AgMo [P2_1/m] by HSE12s+SOC -> N(E) within ~0.2 eV of E_F 0.380 states/eV per atom
AgRh2La2 [P2/m], -2.4% biaxial strain in the (001) plane by BEEF-vdW -> N(E) within ~0.2 eV of E_F 0.567 states/eV per atom
Nb2B [R-3m] by DFT-r2SCAN -> N(E) within ~0.2 eV of E_F 0.973 states/eV per atom
InPtSi [F-43m] by DFT (LDA) -> N(E) within ~0.2 eV of E_F 0.335 states/eV per atom, average band velocity magnitude at E_F 9.396 10⁵ m/s
C15 HfNi2 [Fd-3m] by DFT-PBEsol -> N(E) within ~0.2 eV of E_F 0.646 states/eV per atom, directionally averaged bare plasma frequency 3.192 eV
Ir4NiCo [P4/mmm] by DFT-HSE06 -> N(E) within ~0.2 eV of E_F 0.499 states/eV per atom, spin polarization ratio near the Fermi energy -6.29 %, largest local magnetic moment (spin contribution) 2.366 μB
SrGaSn3 [I4mm] by DFT-HSE06 -> N(E) within ~0.2 eV of E_F 0.352 states/eV per atom
Zn2PtSr [R-3m] by r2SCAN+SOC -> N(E) within ~0.2 eV of E_F 0.448 states/eV per atom, average band velocity magnitude at E_F 5.890 10⁵ m/s
AlAgZr2 [P4/mmm], +1.5% uniaxial strain along [110], other dimensions held by MS-B86bl (remark: doubtful: the average over energy may be far from the value at the Fermi level itself, and can even change the other way) -> N(E) within ~0.2 eV of E_F 0.813 states/eV per atom
InGa2Al [Pmmm] by optB88-vdW -> N(E) within ~0.2 eV of E_F 0.409 states/eV per atom, average band velocity magnitude at E_F 10.20 10⁵ m/s
ZnNi2Ga [P4/mmm] by DFT-HSE06 -> N(E) within ~0.2 eV of E_F 0.422 states/eV per atom, average band velocity magnitude at E_F 5.899 10⁵ m/s, G_H 58.11 GPa, Young's modulus (Voigt–Reuss–Hill average) 155.7 GPa, elastic stiffness constant C11 244.9 GPa, elastic stiffness constant C12 93.07 GPa
AgCs3Te [P6_3/m], -1.5% uniaxial strain along [0001] by DFT-HSE06 (remark: doubtful) -> N(E) within ~0.2 eV of E_F 0.316 states/eV per atom
Al3CoPt2 [P4/mmm], +1.5% uniaxial strain along [110] by HISS -> N(E) within ~0.2 eV of E_F 0.206 states/eV per atom
ordered Ni4Sn0.5Ge0.5 [C2/m] by HSE03 (remark: doubtful) -> N(E) within ~0.2 eV of E_F 0.558 states/eV per atom
GaZn2Nb [P4/mmm] by optB86b-vdW -> N(E) within ~0.2 eV of E_F 0.219 states/eV per atom, average band velocity magnitude at E_F 7.163 10⁵ m/s
SnCrO2 [P6_3/mmc], +1.5% biaxial strain in the (11-20) plane, other dimensions held by DFT-r2SCAN -> N(E) within ~0.2 eV of E_F 0.103 states/eV per atom, spin polarization ratio near the Fermi energy 5.45 %, largest local magnetic moment (spin contribution) 2.646 μB, strain energy 6.280 meV atom⁻¹, average in-plane normal stress (+ tensile, − compressive) 4.971 GPa
AlW3Zr2 [R-3m] by BEEF-vdW -> N(E) within ~0.2 eV of E_F 1.003 states/eV per atom
InNi2Nb [Fm-3m] by DFT-r2SCAN -> N(E) within ~0.2 eV of E_F 0.600 states/eV per atom, average band velocity magnitude at E_F 3.494 10⁵ m/s, directionally averaged bare plasma frequency 3.798 eV, direction-averaged ρλ 13.47 10⁻¹⁶ Ω m²
CuTa3 [P4/mmm] by OFR2 -> N(E) within ~0.2 eV of E_F 0.935 states/eV per atom, average band velocity magnitude at E_F 3.501 10⁵ m/s
ZrHfN2 [Pmmn] by v2-sregTM -> N(E) within ~0.2 eV of E_F 0.307 states/eV per atom
GaAsTe2 [R-3m] by AM05 -> N(E) within ~0.2 eV of E_F 0.201 states/eV per atom, average band velocity magnitude at E_F 5.578 10⁵ m/s
quaternary Heusler SnNiCoMn by HISS -> N(E) within ~0.2 eV of E_F 0.168 states/eV per atom, spin polarization ratio near the Fermi energy 32.80 %, largest local magnetic moment (spin contribution) 4.259 μB
PtPdH6 [R-3], -1.6% biaxial strain in the (10-10) plane by DFT (LDA) -> N(E) within ~0.2 eV of E_F 0.136 states/eV per atom, strain energy 0.588 meV atom⁻¹, average in-plane normal stress (+ tensile, − compressive) -1.062 GPa
SnPd [P6_3/mmc], on the lattice of AuSn by DFT-HSE06 -> N(E) within ~0.2 eV of E_F 0.432 states/eV per atom, average band velocity magnitude at E_F 9.858 10⁵ m/s
ReVSb4 [Cm] by AM05 -> N(E) within ~0.2 eV of E_F 0.662 states/eV per atom
TaVB4 [P6/mmm], on the lattice of ScVB4 by DFT-PBEsol -> N(E) within ~0.2 eV of E_F 0.476 states/eV per atom
PtRu [Pm-3m] by DFT (LDA) -> N(E) within ~0.2 eV of E_F 1.483 states/eV per atom, average band velocity magnitude at E_F 3.861 10⁵ m/s
MoW2Si [P4_2/mmc], on the lattice of V2MoSi by DFT (LDA) -> N(E) within ~0.2 eV of E_F 0.405 states/eV per atom
GaTi5 [Cmmm] by HISS -> N(E) within ~0.2 eV of E_F 0.840 states/eV per atom
Zn2Pd2La4BC [I4/mmm], +2.4% uniaxial strain along [100], other dimensions held by r2SCAN+SOC -> N(E) within ~0.2 eV of E_F 0.591 states/eV per atom, strain energy 4.044 meV atom⁻¹, uniaxial normal stress (compression negative) 2.267 GPa
C3Si7 [R3m] by DFT (LDA) -> N(E) within ~0.2 eV of E_F 0.239 states/eV per atom
Bi4Sn2CdMg [I-4] by DFT (LDA) -> N(E) within ~0.2 eV of E_F 0.043 states/eV per atom